With LAK on r²SCAN geometries, we obtain for an O atom (bonded to 1 In and 2 Ga; 2.88 Å from the defect) at an O vacancy holding one H (charge +1; as H on metal; the missing O was bonded to 1 In, 1 Ga and 1 Zn; nearest metals In at 2.1 Å, Zn at 2.4 Å, Ga at 3.3 Å, In at 3.5 Å and Zn at 3.7 Å) in amorphous InGaZnO4 of low density (5.24 g/cm³) (remark: such values missed their lab check; a learned potential made the glass; includes a lasting rearrangement of the glass) a quadrupole coupling C_Q of ¹⁷O of 4.81 MHz.